First-principles data

1. Ag1 Ga1 Mg1 S4 Zn1 (I-4): r2SCAN average ε_∞ 5.263, n_∞ (orientational average) 2.294
2. Cd3 S4 Zn1 (P-43m): r2SCAN average ε_∞ 5.511, n_∞ (orientational average) 2.348, birefringence n_∥ − n_⊥ relative to the optic axis 0.000
3. Au2 Cs1 K3 Sb2 (Pm): PBEsol (remark: doubtful) average ε_∞ 7.858, n_∞ (orientational average) 2.803
4. Br1 C2 K1 N2 (C2/m): r2SCAN average ε_∞ 2.385, n_∞ (orientational average) 1.544
5. Cd4 S1 Se4 Zn1 (Imm2): r2SCAN (remark: doubtful) average ε_∞ 6.357, n_∞ (orientational average) 2.521
6. Al1 Bi1 Li1 O6 Sc1 (R3), uniaxially strained by +1.5% along [1-100]: SOGGA average ε_∞ 5.214, n_∞ (orientational average) 2.284
7. cubic perovskite MgTiO3: PBEsol average ε_∞ 6.413, n_∞ (orientational average) 2.532, birefringence n_∥ − n_⊥ relative to the optic axis 0.000; vs experiment: MgTiO3 (geikielite (hexagonal), R-3): refractive index = 2.19 (mean index)
8. orthorhombic LaYO3, ε_biax = +1.2% in the (001) plane: r2SCAN+D3(BJ)-ATM average ε_∞ 4.237, n_∞ (orientational average) 2.058